Simulation summary

DFT-r2SCAN predicts that Hf4TiPd (P4/mmm, No. 123) has a formation energy of -0.2 eV per atom.